Crystal, Case, Functional, Remark, Result
Mo(110) slab with a p(2×1) array of O adatoms in threefold-coordinated hollows (½ monolayer), "Cl atom (bonded to Ta; Cl-Ta 2.26 Å; one of 2 alike) of intact adsorbed TaCl5, adsorbate coverage of 0.89 per nm²", r2SCAN ΔSCF on r2SCAN+rVV10 geometries, "not checked against measurements; at best metastable, as a reacted form is lower", "core-level Cl 2p3/2 binding-energy shift (relative to Cl bonded to Ta in gaseous TaCl5, a mean over 5 such atoms, after adding the adsorbate-free surface's work function) -1.96 eV; initial-state part of the Cl 2p3/2 shift (relative to Cl bonded to Ta in gaseous TaCl5, a mean over 5 such atoms, after adding the adsorbate-free surface's work function) 0.36 eV; final-state (screening) part of the Cl 2p3/2 shift (relative to Cl bonded to Ta in gaseous TaCl5, a mean over 5 such atoms, after adding the adsorbate-free surface's work function) -2.32 eV"
reaction AlH2(EtCp)* → AlH(EtCp)* + H* on Al/Co-terminated CoAl(110), -, optB88-vdW//rev-vdW-DF2, "the same calculation in rev-vdW-DF2 missed its lab check; an adsorbate's ring lies on the surface, and has nearly left its metal", activation barrier from the adsorbed reactant 0.06 eV